Calculated properties

Task: estimate the r2SCAN-D4/SMD//B3LYP-D4 with no outer waters and a literature proton hydration energy result for [WO2Cl2(H2O)2](aq) + e⁻ ⇌ [WOCl2(OH)2(H2O)]⁻(aq) (remark: the same calculation in ωB97M-V/SMD missed its lab check; the method's mean absolute error on like measurements is 0.26 V).
Answer: E° vs SHE -0.27 V

Q: What does binary-encounter-Bethe (BEB) theory on Hartree-Fock orbitals with an ωB97M-V threshold give for gaseous MoCpF2 (name: (cyclopentadienyl)difluoromolybdenum) (remark: not checked against measurements; a ground state's spin is unsure)?
A: The electron-impact total ionization cross section (TICS) at 8 eV is 0.0163 Å², the electron-impact total ionization cross section (TICS) at 10 eV is 0.159 Å², the electron-impact total ionization cross section (TICS) at 12 eV is 0.623 Å², the electron-impact total ionization cross section (TICS) at 15 eV is 1.66 Å² and the electron-impact total ionization cross section (TICS) at 20 eV is 4.45 Å².

Task: estimate the HSE06 on r2SCAN+rVV10 geometries result for rock salt Al0.75Sc0.25N with As on 8.33% of the anion sites (σ = 0, single SQS configuration, Al36Sc12N44As4) (remark: this method missed its lab check).
Answer: calculated band gap E_g (counting any defect levels) 1.81 eV

Q: What does PBE0-D3(BJ) on r2SCAN+rVV10 geometries give for the reaction B-O + CH3OH → B-OCH3 + H-O of one molecule with one B-O bond in borophosphosilicate glass (BPSG) with 3 B and 2 P atoms per 14 Si atoms (Si28B6P4O75 cell) (at a single typical bond 1.35 Å long, where the attacked boron has 3 B–O bonds and the leaving oxygen has 1 O–B and 1 O–Si bonds 149° apart) (remark: barely checked against measurements; the glass is a bond-switching model; probably about 0.2 eV too low, to judge by coupled cluster on molecules; the attacked bond doesn't fully break)?
A: The energy barrier relative to the most stable pre-reaction complex at the bond is 1.28 eV.

Task: estimate the harmonic transition-state theory on rev-vdW-DF2 result for the reaction CuI* → Cu* + I* on Al/Cu-terminated θ-CuAl2(101) (remark: this method missed its lab check on barriers).
Answer: log10 k_fwd (s⁻¹) at 200 °C 11.8, log10 k_fwd (s⁻¹) at 300 °C 11.8, log10 k_fwd (s⁻¹) at 400 °C 11.9, 300 °C reverse rate constant per site at unit coverages, log10(k/s⁻¹) 11.1 and log10 of the reactive sticking coefficient at 300 °C 0.0

Task: estimate the r²SCAN result for an O atom (bonded to 3 In and 1 Zn; to 4 In without the defect; 2.92 Å from the defect) at an O vacancy (charge +2; the missing O was bonded to 4 In; nearest metals In at 2.0 Å, In at 2.5 Å, In at 2.9 Å, In at 3.0 Å and Zn at 3.2 Å) in amorphous In-Zn mixed oxide with a molar In-to-Zn ratio of 5:1 (remark: such values missed their lab check; a learned potential made the glass; includes a lasting rearrangement of the glass).
Answer: ¹⁷O quadrupole coupling C_Q (eQV_zz/h) -3.40 MHz and quadrupolar asymmetry 0.19

Q: What does r2SCAN on r2SCAN+rVV10 geometries give for a C atom (in a molecule with no bond to the surface; bonded to O and Co; one of 2 alike) of intact adsorbed CoCp(CO)2 on (0001)-oriented α-Al2O3 with its surface hydroxylated to 15.3 bridging OH per nm² (surface coverage 0.73 nm⁻²)?
A: The ground-state Bader charge of C is 0.95 e.

Q: What does RPBE ΔSCF on r2SCAN+rVV10 geometries give for a Mo atom (in Cl2MoO; bonded to O and 2 Cl, and to 2 Ir of the surface) of the adsorbed product of the step MoO2Cl2 → MoOCl2* + O* on bare Ir(111) (coverage 0.98 per nm²) (remark: not checked against measurements; the product may have lower forms; less sure for a transition metal in a compound)?
A: The vacuum-referenced Mo 3d5/2 binding-energy shift (work function of the adsorbate-free surface added) vs. gas-phase MoO2Cl2 (Mo bonded to 2 O and 2 Cl) is -4.60 eV.

Q: What does TASK on r2SCAN geometries give for InAlP2:Zn (P-4m2, [Zn] = 6.8×10²⁰ cm⁻³, 6.25% of In sites) (neutral dopants arranged periodically in an ordered alloy, fixed undoped r2SCAN cell, without spin-orbit interaction) (remark: not checked against measurements)?
A: The depth of E_F below the valence-band edge for rigid undoped-host bands with the same hole count is 0.220 eV and the D(E_F) for rigid bands of the pure host at matched hole density is 6.5e+21 per eV per cm³.

Q: What does r2SCAN ΔSCF on r2SCAN+rVV10 geometries give for a Si atom (bonded to 2 N and 2 C) of intact adsorbed SiMe2(NMe2)2 on clean (111) surface of aluminum (surface coverage 0.91 nm⁻²) (remark: not checked against measurements)?
A: The initial-state part of the Si 2p3/2 shift (relative to Si bonded to 2 N and 2 C in gaseous SiMe2(NMe2)2, after adding the adsorbate-free surface's work function) is 1.87 eV.

Q: What does ωB97M-V/SMD//B3LYP-D4 give for the aqueous oxidation of the Si-H bond of SiH(SiH3)F-H (a cluster model of silicon) by HO2⁻ (3 further explicit waters, etchant at 1 mol/L, multistep oxidation) (remark: this method missed its lab check)?
A: The free energy ΔG of the reaction intermediate referenced to infinitely separated reactants (adduct, 25 °C) is -33.5 kJ/mol and the relative free energy of the product complex (PC) at 25 °C, with the sum of the isolated reactants set to zero is -454.9 kJ/mol.

Q: What does r2SCAN+rVV10 on rescaled r2SCAN geometries give for B trapped at a vacancy of Ti in Ti2CN (I4_1/amd) (remark: not checked against measurements)?
A: The log₁₀(N_vac/N_host) for a trapped B fraction of 0.5 at T = 100 °C is -60.4, the log₁₀(N_vac/N_host) for a trapped B fraction of 0.5 at T = 400 °C is -33.7 and the log₁₀(N_vac/N_host) for a trapped B fraction of 0.5 at T = 800 °C is -21.3.

Task: estimate the HSE result for an As vacancy near the interface of Al2O3 on As-terminated GaAs(001) (9.4 Å into the GaAs from interface 1, the upper As-terminated (001) face of GaAs against Al2O3, at a site bonded to 4 Ga) (remark: one site in one model; a metastable level; this method missed its lab check).
Answer: (+1/0) charge transition level above the a-Al2O3 VBM 4.67 eV, energy from the +1/0 transition level up to the amorphous Al2O3 CBM 0.76 eV, E(0/-1) − E_V, with E_V of GaAs 0.65 eV, thermodynamic transition level (0/-1), energy below the conduction band edge of GaAs 0.60 eV, (0/-1) charge transition level above the a-Al2O3 VBM 4.57 eV and energy from the 0/-1 transition level up to the amorphous Al2O3 CBM 0.87 eV

Q: What does ωB97X-D3(BJ) give for the ligand-exchange pathway from RhCl3 + SiH2I2 to RhCl2I + SiH2ClI in the gas phase?
A: The internuclear distance of the reacting Si–I bond in the second reactant is 2.41 angstrom, the Mayer's bond order for the reacting silicon-iodine bond in the second-listed reactant is 1.18 and the q_Hirshfeld(Si) in reactant 2 is 0.24 e.

Q: What does HSE give for Co in an interstitial position in diamond cubic Si (Fd-3m) (charge 0, spin 1/2, about D3d symmetry, nucleus: Co with 6 Si at 2.33 Å, part of the defect and with the most spin) (remark: transition-metal guests' couplings missed their lab check; not HSE06's ground state; the orbital term is left out, and may be large)?
A: The ⁵⁹Co isotropic hyperfine parameter a is 105 MHz and the ⁵⁹Co anisotropic HFCC T (A_∥ = a_iso + 2T) is 131 MHz.

Task: estimate the PBEsol on HSE06 geometries result for a Ti–Si defect pair (Ti_Hf–Si_Hf) in monoclinic HfO2 (q = +1, S = 1/2, approximately C1 symmetry) (remark: a lower, rearranged state exists).
Answer: summed spin population Σρ(Hf) -0.01 electrons, summed spin population Σρ(O) 1.01 electrons, summed spin population Σρ(Si) -0.01 electrons and summed spin population Σρ(Ti) 0.00 electrons